Calculations on the N$_{\mathrm{O}}$-Al$_{\mathrm{Hf}}$ associate in monoclinic hafnium dioxide (P2$_{1}$/c) (charge +3, spin 1/2, on the O site with 3 Hf at a mean 2.08 Å, about C1 symmetry, nucleus: Hf with 7 O at 2.05 to 2.29 Å, 3.21 Å from the atom with the most spin) with r²SCAN on HSE06 geometries (remark: the isotropic part lacks core polarization) yield an isotropic ¹⁷⁷Hf hyperfine coupling a of 29.4 MHz and an axial ¹⁷⁷Hf hyperfine coupling b (A∥ = a + 2b) of 3.04 MHz.